Computed values

Task: estimate the LDA result for a (001) slab of La$_{3}$Ag$_{2}$Al$_{4}$ (about 8 Å thick, orientation given in the ordered crystal's axes, with magnesium in place of the outermost aluminum).
Answer: density of states within about 0.2 eV of the Fermi level 1.025 states/eV per atom

Task: estimate the r2SCAN+rVV10 result for a Ba$_{\mathrm{La}}$ center in SrLa$_{2}$S$_{2}$F$_{4}$ (No. 139) (1/10 substitution) (remark: doubtful).
Answer: net spin moment of the cell 0.429 μB and largest spin moment on one atom 0.043 μB

Q: What does SevenNet-0 (machine-learned potential) give for a neutral Rh-on-Ir antisite (next to 9 Ir and 3 Rh) in Ir4Rh (R-3m) (35-atom cell, Rh-rich)?
A: The defect formation energy is -0.01 eV.

Q: What does r2SCAN give for Zn$_{2}$GeSi$_{2}$O$_{8}$ (No. 12)?
A: The energy of formation is -2.18 eV per atom.